First-principles data

Q: What does r2SCAN+rVV10 give for an (100)-oriented 180° domain boundary in polar orthorhombic HfO$_2$, space group Pca2_1 (with the tetragonal pattern kept and the polar layers in register) (remark: not checked against measurements)?
A: The domain wall formation energy (DWE) is 276 mJ/m², the collective domain-wall motion barrier (one step, O crossing the cation plane) is 961.0 mJ/m², the wall polarization change ΔP, with oxygen crossing the cation layer is 136.1 μC/cm2 and the excess thickness due to the domain wall is 2 pm.

Q: What does HSE06 on r2SCAN+rVV10 geometries give for the head-to-tail 90° domain wall on (011) in polar orthorhombic (Pca21) ZrO2 (a twin that exchanges b and c, by the operation (a,c,-b)) (remark: not checked against measurements)?
A: The domain wall formation energy (DWE) is 514.6 mJ/m² and the E$_b$ for whole-wall migration by one step, oxygen staying within its cation tetrahedron is 85.6 mJ/m².

Q: What does DFT-PBEsol give for an (010)-oriented 180° domain boundary in polar orthorhombic Hf$_{0.5}$Zr$_{0.5}$O$_2$, space group Pca2_1 (with the tetragonal pattern reversed and the polar layers shifted by half a cell, cations ordered in planes that alternate along c, at -1% biaxial strain across the polar axis) (remark: not checked against measurements)?
A: The domain wall formation energy (DWE) is 257.8 mJ/m², the E$_b$ for whole-wall migration by one step, oxygen staying within its cation tetrahedron is 446.5 mJ/m² and the ΔP across the wall (O staying in its cation tetrahedron) is 115.0 μC/cm2.

Q: What does DFT-r2SCAN give for the (11-20) 180° domain wall in wurtzite GaN (the armchair inversion boundary, at +1% biaxial strain across the polar axis) (remark: not checked against measurements)?
A: The domain wall formation energy (DWE) is 352.4 mJ/m², the Peierls energy barrier for one-step translation of the whole domain wall is 293.5 mJ/m² and the polarization difference across the domain wall is 259.6 μC/cm2.